4H-SiC in P63mc, F on C's site next to a vacancy of Si, 4H polytype, charge +2, spin 3/2, on the hexagonal site of Si and the quasi-cubic site of C, about Cs symmetry, nucleus: C with 3 Si at 1.84 to 1.85 Å, with the most spin, mean of 3 alike
functional: r2SCAN on HSE06 geometries
remark: a state with opposed spins is lower; not HSE06's ground state; in a test radical the isotropic part was over 25% off the all-electron value
isotropic ¹³C hyperfine coupling constant: 52.2 MHz
¹³C anisotropic hyperfine parameter b (A∥ = a + 2b): 21.7 MHz